Simulation summary

With hybrid DFT (HSE06), we obtain for a vacancy of Al in θ-Al2O3 (space group C2/m) (charge 0, spin 3/2, on the Al site with 4 O at a mean 1.77 Å, about C2 symmetry, nucleus: Al with 6 O at 1.85 to 2.02 Å, 1.9 Å from the atom with the most spin, mean of 4 alike) (remark: the ground state is unsure) a quadrupole coupling constant CQ(²⁷Al) of 3.44 MHz, a nuclear quadrupole coupling asymmetry η of 0.30, a Voronoi spin population of the atom of -0.005 electrons, a PAW-sphere s spin population of the atom of -0.003 electrons, a p-projected spin magnetization within the atom's PAW sphere of -0.005 electrons and an atomic d spin population ρd (PAW sphere) of -0.001 electrons.
Calculations on a vacancy of Al next to a vacancy of N in wurtzite AlN (space group P63mc) (charge -1, spin 1/2, about Cs symmetry, nucleus: Al with 4 N at 1.85 to 1.91 Å, 3.03 Å from the atom with the most spin, mean of 2 alike) with hybrid DFT (HSE06) yield a quadrupole coupling constant CQ(²⁷Al) of -3.40 MHz, a nuclear quadrupole coupling asymmetry η of 0.75, a Voronoi spin population of the atom of 0.005 electrons, a PAW-sphere s spin population of the atom of 0.001 electrons, a p-projected spin magnetization within the atom's PAW sphere of 0.002 electrons and an atomic d spin population ρd (PAW sphere) of 0.001 electrons.